Calculated properties

According to rVV10, the point defect Gd_W in 2H-WS2 (1 in 8) has a computed energy separation between the highest filled and lowest empty states of 0.000 eV.
At the HSE06 hybrid DFT level, the point defect V_Sb^{0} (site 4 of 4) in In5AlAs2Sb4 (P1) (36-atom cell) shows a computed energy separation between the highest filled and lowest empty states of 0.000 eV.
According to PBEsol+D3(BJ), the point defect Se_Zn in spinel ZnGa2O4 (25% Se) has a computed energy separation between the highest filled and lowest empty states of 0.526 eV.
According to HSE06+D3(BJ), the point defect V_Mo^{0} (site 4 of 4) in ordered MoS1.75Te0.25 (P3m1) (36-atom cell) (remark: doubtful: the moment doesn't fit the electron count, so bands are partly filled on this k-mesh) has a computed energy separation between the highest filled and lowest empty states of 0.000 eV, a M_tot per cell of 1 Bohr magnetons and a largest on-site spin moment of 0.219 Bohr magnetons.
At the HSE06 hybrid DFT level, the point defect Au_Pt in Zr2Pt2AlBi (Fdd2) (1 in 8) shows a computed energy separation between the highest filled and lowest empty states of 0.000 eV.
At the HSE06 hybrid DFT level, α-CuI2O6 shows a computed energy separation between the highest filled and lowest empty states of 3.485 eV and a largest on-site spin moment of 0.766 Bohr magnetons.
At the BEEF-vdW level, the point defect Ge_As (next to 2 Al and 2 Ga) in ordered Ga0.75Al0.25As0.5Sb0.5 (Amm2) (25% Ge) shows a computed energy separation between the highest filled and lowest empty states of 0.000 eV.
According to HSE06 hybrid DFT, the point defect V_Cd^{0} in ordered Cd0.25Hg0.75S0.5Te0.5 (R3m) (32-atom cell) has a computed energy separation between the highest filled and lowest empty states of 0.000 eV.
According to DSH, a neutral Ti vacancy in CdTiO3 (Pmc21) (40-atom cell) has a computed energy separation between the highest filled and lowest empty states of 1.059 eV, a M_tot per cell of 4 Bohr magnetons and a largest on-site spin moment of 0.853 Bohr magnetons.
According to WC, In5AlP4Sb2 (Pmm2) has a computed energy separation between the highest filled and lowest empty states of 0.000 eV.
According to GGA-PBEsol, Mg substituting for Ga in InGa2As2Sb (I-4m2) (1 in 10) has a computed energy separation between the highest filled and lowest empty states of 0.000 eV.
According to HSE06 hybrid DFT, the point defect Sr_Na in NaBC (P63/mmc) (12.5% Sr) has a computed energy separation between the highest filled and lowest empty states of 0.000 eV.
At the r2SCAN meta-GGA level, the point defect As_O (site 2 of 2) in Ag4TeO4S (P213) (1 in 16) shows a computed energy separation between the highest filled and lowest empty states of 0.000 eV.
At the PBE0-1/3 level, beta-Cu3V2O8 (remark: not the ground state) shows a computed energy separation between the highest filled and lowest empty states of 4.538 eV and a largest on-site spin moment of 0.783 Bohr magnetons.
According to LC-ωPBE, the point defect H_i^{0} in KAgRuF6 (P312) (27-atom cell) has a computed energy separation between the highest filled and lowest empty states of 5.732 eV, a M_tot per cell of 5 Bohr magnetons and a largest on-site spin moment of 1.423 Bohr magnetons.
According to GGA-PBEsol, the point defect Bi_Ge (6-fold site) in ordered Sn0.4Ge0.6S0.2Te0.8 (Cm) (1 in 9) has a computed energy separation between the highest filled and lowest empty states of 0.000 eV and a computed largest energy gap near the Fermi level of 0.206 eV.
According to r²SCAN+rVV10, the point defect Ga_Sn in PbSnTe2 (Amm2) (1 in 6) has a computed energy separation between the highest filled and lowest empty states of 0.000 eV.
At the GGA-PBEsol level, the point defect Sn_Ge^{0} (site 1 of 4) in ordered Sn0.125Ge0.875 (P-4m2) (32-atom cell) shows a computed energy separation between the highest filled and lowest empty states of 0.000 eV.
At the GAM level, Sc7CoCl12 (R-3) shows a computed energy separation between the highest filled and lowest empty states of 0.183 eV.
According to DD-RSH-CAM, the point defect In_Mn in K2MnCl4Br2 (I4/mmm) (1 in 4) has a computed energy separation between the highest filled and lowest empty states of 0.000 eV, a M_tot per cell of 8 Bohr magnetons and a largest on-site spin moment of 3.800 Bohr magnetons.
At the GGA-PBEsol level, the point defect Pb_Sn in Ag2HgSnSTe3 (Cm) (1 in 4) shows a computed energy separation between the highest filled and lowest empty states of 0.000 eV.
According to AM05, the point defect Ba_Cs in CsAuNH3 (C2/c) (1 in 8) has a computed energy separation between the highest filled and lowest empty states of 0.000 eV.
At the r2SCAN meta-GGA level, In2AlBAs4 (Amm2) shows a computed energy separation between the highest filled and lowest empty states of 0.000 eV.
According to HSE06 hybrid DFT, a substitutional vanadium impurity at the hafnium site in Ba3Hf2O7 (I4/mmm) (1 in 4) has a computed energy separation between the highest filled and lowest empty states of 2.929 eV and a largest on-site spin moment of 0.986 Bohr magnetons.